LDA run on ZrSn₂S₆ (R3̄, No. 148) (remark: doubtful: the gap is so narrow that the bands may be inverted) finished: CBM effective mass = 0.48 mₑ
EV93 run on CaTl₂I₄ (C2/m, No. 12) finished: CBM effective mass = 0.48 mₑ
r2SCAN run on AlGaNb2O8 (Cm), +1% uniaxial strain along [001] (remark: doubtful) finished: CBM effective mass = 1.44 mₑ
r2SCAN run on Pb2SnZr3O9 (P4/mmm), on the lattice of Pb2SnTi3O9 (remark: doubtful) finished: CBM effective mass = 0.25 mₑ
r2SCAN run on AlGaS₂Te (Pmm2, No. 25), shear strain of +1.5% between the [100] and [001] directions (remark: doubtful) finished: CBM effective mass = 0.53 mₑ
PBEsol run on Pb₂Zr₃O₈ (C2/m, No. 12), lattice parameters set to Ca₂Zr₃O₈ values (remark: doubtful) finished: CBM effective mass = 1.16 mₑ
GLLB-SC run on C₈H₂₆Al₂N₄ (P1̄, No. 2), at a pressure of 1.5 GPa finished: CBM effective mass = 1.14 mₑ
MS1 run on Cd₂Mg₅S₄Se₃ (R3m, No. 160) finished: CBM effective mass = 0.29 mₑ
HSE06+D3 run on C₆Cl₂N₂S₄ (P2₁/c, No. 14) finished: CBM effective mass = 1.65 mₑ
rVV10 run on C₁₀H₁₀F₆IN₂P (C2/m, No. 12) (remark: doubtful) finished: CBM effective mass = 2.61 mₑ
SCAN+rVV10 run on RbScSSe (R3m) finished: CBM effective mass = 0.65 mₑ
PBEsol run on HgV₂O₆ (Amm2, No. 38) finished: CBM effective mass = 1.06 mₑ
HSE06+D3(BJ) run on SiCl₂F₃I (Cmce, No. 64) finished: CBM effective mass = 1.46 mₑ
r2SCAN run on Cs₃K₂AuBi₂ (R3̄m, No. 166) finished: CBM effective mass = 0.18 mₑ
r2SCAN run on AgLiWO₄ (I4̄, No. 82) finished: CBM effective mass = 0.70 mₑ
PBEsol run on Mg₂PbCl₆ (P3̄1m, No. 162), (0001) biaxial strain, ε = +3% finished: CBM effective mass = 0.80 mₑ
r2SCAN run on Mg₃Zn₃S₄Se₂ (P3m1, No. 156), +2% strain along the [11̄00] axis, no transverse cell relaxation finished: CBM effective mass = 0.21 mₑ
rVV10 run on C₁₀CdMn₂O₁₀ (P1̄, No. 2) (remark: doubtful) finished: CBM effective mass = 3.82 mₑ
LDA+U+SOC run on GdCdAsO (P4/nmm, No. 129) finished: CBM effective mass = 0.13 mₑ
r2SCAN+D3(BJ) run on Sb₄SeSTe₄ (Pm, No. 6) finished: CBM effective mass = 0.22 mₑ
r2SCAN+rVV10 run on C2H7N3O2 (P-1) finished: CBM effective mass = 3.08 mₑ
PBEsol run on HgZn₆Se₇ (R3m, No. 160) (remark: doubtful: the gap is so narrow that the bands may be inverted) finished: CBM effective mass = 0.06 mₑ
AM05 run on NaTaO₃ (Cmmm, No. 65) finished: CBM effective mass = 0.47 mₑ
LDA run on Fr₂AsOF₅ (I4mm, No. 107), uniaxial [110] strain of -0.8% finished: CBM effective mass = 0.64 mₑ